DFT results

Within AM05, CoGeMn (space group I4mm, No. 107) (remark: doubtful: it includes the strain energy of another functional's geometry) is found to have a heat of formation of -0.01 eV per atom.
Cu2GeTe3 (space group Cc, No. 9) was studied in GAM (remark: doubtful: it includes the strain energy of another functional's geometry), where its heat of formation equals 0.02 eV per atom. Experimentally, Cu2GeTe3 (phase not stated) has a formation enthalpy of -92 kJ/mol (298 K, EMF).
MnO8Zn6 (space group Fm-3m, No. 225) was studied in DFT-PBEsol, where its heat of formation equals -1.45 eV per atom.
Within OFR2, spinel Co2MgO4 (remark: doubtful: it includes the strain energy of another functional's geometry) is found to have a heat of formation of -1.75 eV per atom.
ordered Zr0.75Hf0.25Se0.5Te1.5 (space group P2/m, No. 10) was studied in PET-OMAD-S (machine-learned potential) (remark: doubtful: it includes the strain energy of another functional's geometry), where its heat of formation equals -0.98 eV per atom.
Within MACE-MPA-0 (machine-learned potential), Cd7S2Se2Te3 (space group R-3m) is found to have a heat of formation of -0.39 eV per atom.
Within DFT (LDA), ReNb2WSe8 (space group P-6m2) (remark: doubtful: it includes the strain energy of another functional's geometry) is found to have a heat of formation of -0.58 eV per atom.
Within DFT (r2SCAN), CoV5 (space group Cmmm, No. 65) is found to have a heat of formation of -0.07 eV per atom.
C8H7SbS2 (space group P2_1, No. 4) was studied in r2SCAN+rVV10 (remark: doubtful: it includes the strain energy of another functional's geometry), where its heat of formation equals 0.16 eV per atom.
Within rSCAN, Au3PS4 (space group I-42m, No. 121) (remark: doubtful: it includes the strain energy of another functional's geometry) is found to have a heat of formation of 0.00 eV per atom.
Within DFT (r2SCAN), ordered BeZnS0.5Te1.5 (space group R3m, No. 160) is found to have a heat of formation of -0.60 eV per atom.
B2Ni3Y (space group P6/mmm, No. 191) was studied in hybrid DFT (HSE06), where its heat of formation equals -0.44 eV per atom.
Fe7Ni (space group Pmmm, No. 47) was studied in MACE-MPA-0 (machine-learned potential), where its heat of formation equals 0.01 eV per atom.
F6K2Li (space group P-62m, No. 189) was studied in SevenNet-0 (machine-learned potential), where its heat of formation equals -1.74 eV per atom.
Sc2Pt6B (space group Fm-3m) was studied in MACE-MPA-0 (machine-learned potential), where its heat of formation equals -0.98 eV per atom.
Within optB88-vdW, HfSi (space group Cmmm, No. 65) is found to have a heat of formation of -0.40 eV per atom. In experiments on HfSi (Pnma), the formation enthalpy is -34 kcal/mol (298 K, listed as formation energy).
ordered KTa0.75Nb0.25O3 (space group Im-3m, No. 229) was studied in DFT-PBEsol, where its heat of formation equals -2.69 eV per atom.
Within rVV10, C2H2Cl4 (space group P21/c) is found to have a heat of formation of -0.34 eV per atom.
Sb3Te4 (space group R-3m) was studied in DFT (LDA), where its heat of formation equals -0.07 eV per atom.
Within hybrid DFT (HSE06), BaPt (space group P6_3/mmc, No. 194) is found to have a heat of formation of -0.88 eV per atom.
Within vdW-DF2, O6Ta2Zn (space group P4_2/mnm, No. 136) (remark: doubtful: it includes the strain energy of another functional's geometry) is found to have a heat of formation of -2.83 eV per atom.
Within SevenNet-l3i5 (machine-learned potential), ordered W0.5Mo0.5Co4Al (space group P3m1, No. 156) is found to have a heat of formation of -0.12 eV per atom.
Within MACE-MPA-0 (machine-learned potential), HfMo3Cr2N6 (space group P3m1) is found to have a heat of formation of -0.52 eV per atom.
Within PET-OMat-S (machine-learned potential), CrPt3 (space group Pmmn) (remark: not the ground state) is found to have a heat of formation of -0.18 eV per atom.
CrMo2C2 (space group R-3m) was studied in DFT-PBEsol, where its heat of formation equals -0.02 eV per atom.
Ag3Pt4 (space group I4/mmm, No. 139) was studied in DFT (LDA) (remark: doubtful: it includes the strain energy of another functional's geometry), where its heat of formation equals 0.02 eV per atom.
BaPt2Si (space group P6_3/mmc, No. 194) was studied in hybrid DFT (HSE06), where its heat of formation equals -0.89 eV per atom.
ordered Ga0.5Al0.5Ni (space group Fm-3m, No. 225) was studied in DFT-PBEsol, where its heat of formation equals -0.56 eV per atom.
Within LAK, AlPtV (space group P6_3/mmc, No. 194) is found to have a heat of formation of -0.77 eV per atom.
CsCl-type CaCd was studied in hybrid DFT (HSE06) (remark: doubtful: it includes the strain energy of another functional's geometry), where its heat of formation equals -0.32 eV per atom.
K2PdHg2Cl8 (space group C2/m) was studied in hybrid DFT (HSE06), where its heat of formation equals -1.15 eV per atom.
GaAl3P3Bi (space group R3m) was studied in DFT-PBEsol, where its heat of formation equals -0.29 eV per atom.